Calculated properties

* InGaNAs in R3m, no. 160, biaxially strained by -1% in the (0001) plane: MACE-MPA-0 (machine-learned potential) energy relative to the unstrained cell 1.922 meV/atom, mean in-plane stress, positive in tension -1.585 GPa
* CdSnSiGeO7 in P1, no. 1, -2.4% uniaxial deformation along [010]: r2SCAN volume 12 Å³/atom
* ScV2CoH6 in Amm2: PET-OMat-S (machine-learned potential) formation energy -0.2 eV/atom
* TlAuSnF6 in P3m1, no. 156: AM05 hole mass (harmonic mean over directions) 5.138 m_e